First-principles data

Formula; Symmetry; System; Theory; Remark; Result
SiO2(101) (α-cristobalite, single SiOH: 4.9 nm⁻²); -; "C atom (in C5H12CuNO; bonded to 2 H, N and C) of the adsorbed product of the step O-H* + Cu(dmap)2 → O-Cu(dmap)* + Hdmap (dmap = 1-dimethylamino-2-propoxo), adsorbate coverage of 0.61 per nm²"; r2SCAN on r2SCAN+rVV10 geometries; the product may have lower forms; "Bader charge of C (ground state) 0.29 e; Bader charge of C (with the core hole, counting its charge) -0.74 e; adsorbate's gain of Bader electrons with the core hole (which overstates the charge transfer) 0.13"
Ti on Hf's site in amorphous Hf41Si11N48; -; mean over sites; RPBE on r2SCAN geometries; "not checked against measurements; a learned potential made the glass; sites were chosen for an easy hop of the host's atom"; "binding energy to a neighbouring Hf vacancy (positive if they attract) -0.26 eV; barrier to hop into a neighbouring Hf vacancy 1.11 eV; activation energy of the vacancy hop relative to Hf's own (barrier difference less binding) -0.29 eV"
In-Ga-Zn oxide (amorphous, 1:4:1 metal atomic ratio); -; mean spectrum of 8 random O atoms, no defects, quench #1, broadening = 1 eV, energy calibrated to expt. ZnO peak; LAK with a full core hole on r2SCAN geometries; "such values missed their lab check; a learned potential made the glass"; "onset of the O K-edge absorption (where the cross-section reaches 0.25 Mb) 532.63 eV; centroid of the O K-edge absorption (over 528 to 548 eV) 538.59 eV; peak energy of the O K-edge absorption (the only peak) 534.9 eV"
TiSi; Pnma; Os on Si's site; PBEsol on r2SCAN geometries; not checked against measurements; solution energy (against bulk Os and bulk Si) 2.03 eV
Mo((CH3)3CN)2Cl2* -> Mo(CH3C(CH2)(CH3)N)((CH3)3CN)Cl2* + H* on Mo(110) with 11.4×10¹⁴ Si cm⁻² preadsorbed; -; surface cell area 1.75 nm²; RPBE//rev-vdW-DF2; "the surface itself rearranges; the clean surface was searched harder than the layer"; energy of the transition state less that on the clean surface, both relative to the gas 3.57 eV
(Mg, Hf)-codoped wurtzite AlN (25% and 25% of cation sites, respectively) with the dopants ordered into continuous columns parallel to c; -; Al24Mg12Hf12N48 cell relaxed to zero stress, spatially uniform P reversal passing through the layered hexagonal configuration; r2SCAN+rVV10; -; "mean travel of the anions relative to the cations 0.926 Å; effective charge of an anion over its travel -2.96 e"
third transition state in the aqueous oxidation of the Si-H bond of Si(OH)-H on an edge of a ten-atom cage cut from silicon and capped with H, as on a (100) face (a cluster model of silicon) by H2O2 with HCl; -; "3 further explicit waters, etchant at 1 mol/L, its parts already together, multistep oxidation; at this point: H-O forms, Si-H breaks, O-O breaks and 2 H transfers"; B3LYP-D4/C-PCM; -; "Si-H distance (bond to the leaving group) 1.558 Å; magnitude of the imaginary frequency 477 cm-1"
bare Cu(111); -; N atom (bonded to 2 C and Si, and to Cu of the surface) of intact adsorbed trimethyl(pyrrolidino)silane, coverage 0.67 per nm²; r2SCAN on r2SCAN+rVV10 geometries; -; "Bader charge of N (ground state) -1.41 e; Bader charge of N (with the core hole, counting its charge) -1.27 e; adsorbate's gain of Bader electrons with the core hole (which overstates the charge transfer) 0.34"
gas-phase reaction AlMeCl2 + H2O → AlMeCl(OH) + HCl; -; -; PBE0-D3(BJ); not checked against measurements; reaction entropy at 298 K and 1 bar -10 J/(mol K)
InP(110)-supported In_6 cluster (bare support); -; adsorption only, no surface reaction; DFT (PBEsol); "the same calculation in r2SCAN+rVV10 missed its lab check; the flat form isn't level"; energy of the heaped or upright form less the flat-lying form 0.53 eV
SiHCl3 + CH3CH2OH → SiHCl2OCH2CH3 + HCl (gas-phase protonolysis); -; -; PW6B95-D3(BJ)//ωB97X-D3(BJ); -; reaction enthalpy at 298 K -26.1 kJ/mol
amorphous In-Ga-Zn oxide (In:Ga:Zn = 3:2:1); -; "O atom (bonded to 1 In and 2 Ga; to 2 In and 2 Ga without the defect; 3.04 Å from the defect) at an O vacancy holding one H (charge -1; as H on metal; the missing O was bonded to 1 In, 1 Ga and 1 Zn; nearest metals In at 1.7 Å, Ga at 1.8 Å, Ga at 2.7 Å, Ga at 3.1 Å and In at 3.7 Å)"; LAK on r2SCAN geometries; "such values missed their lab check; a learned potential made the glass; metals trap two of the electrons, and in HSE06 such forms are almost never as stable as charge +1; includes a lasting rearrangement of the glass"; quadrupole coupling C_Q of ¹⁷O 4.63 MHz
gallium monophosphide; -; complex formed by Ga-site Si and P-site N (Si_Ga–N_P), q = 0, S = 1/2, approximate Cs symmetry; PBEsol on HSE06 geometries; probably depends on the cell's size; "net spin on all the Ga atoms 0.44 electrons; net spin on all the N atoms 0.08 electrons; net spin on all the P atoms 0.38 electrons; net spin on all the Si atoms 0.10 electrons"
Ir in place of one Rh atom 3.7 Å below the Rh(100) surface; -; -; r2SCAN+rVV10 on rescaled rev-vdW-DF2 geometries; the same calculation in rev-vdW-DF2 missed its lab check on pure metals; substitution energy (Ir taken from solid Ir, Rh returned to solid Rh) -0.07 eV
Si3N4 on the polar planes of Al0.25Ga0.75N; -; "Ga atom (bonded to 1 H at 1.86 Å and 4 N at 1.97 to 2.02 Å; bonded to the added H; 5.8 Å into the Al0.25Ga0.75N from the interface at the metal face (0001) of Al0.25Ga0.75N) at interstitial H (charge -1; 5.1 Å into the Al0.25Ga0.75N from the interface at the metal face (0001) of Al0.25Ga0.75N) in a stack"; HSE06 ΔSCF; "atoms' shifts narrowly missed their lab check; one small model of the interface"; core-level Ga 2p binding-energy shift (relative to the same atom without the defect) -0.71 eV
monoclinic hafnium(IV) oxide; -; complex formed by Hf-site Nb and Hf-site Lu (Nb_Hf–Lu_Hf), lowest formation energy configuration for each q; DD-r2SCAN; "the supercell may bias an open shell's anisotropy; not checked against measurements"; "lowest principal value of the elastic dipole (positive if it expands the crystal) (charge -1, Fermi level at the valence band top) 3.0 eV; middle principal value of the elastic dipole (positive if it expands the crystal) (charge -1, Fermi level at the valence band top) 4.1 eV; highest principal value of the elastic dipole (positive if it expands the crystal) (charge -1, Fermi level at the valence band top) 8.5 eV"